First-principles data

At the r2SCAN+rVV10 level, monoclinic Bi1 Cd1 H1 K2 (P2<sub>1</sub>/m) shows a hull distance of 7 meV atom⁻¹, an atomization energy per atom of 1.99 eV per atom, a volumetric mass density of 4.54 g/cc and a heat of formation with spin-orbit effects included of -0.364 eV per atom.
At the DFT (r2SCAN) level, tetragonal Ca1 H1 Tl1 (P4/nmm) shows a calcium electric field gradient (V<sub>zz</sub>) of 0.24 ×10²¹ V/m², an electric field gradient asymmetry η at the calcium nucleus of 0.00, an absolute value of eQV_zz/h at the calcium nucleus of 0.239 MHz, a highest NQR transition frequency for Ca of 0.051 MHz, a thallium electric field gradient (V<sub>zz</sub>) of -23.5 ×10²¹ V/m² and an electric field gradient asymmetry η at the thallium nucleus of 0.00.
At the DFT (r2SCAN) level, Ta3NbC4 (Cmmm) shows a bulk modulus of 333 GPa.
According to DFT (r2SCAN), orthorhombic Rh5 Si1 Ti2 (Pbam) has a L* of 80, an a* of 1, a yellowness (b*) of -3 and a C*<sub>ab</sub> of 3.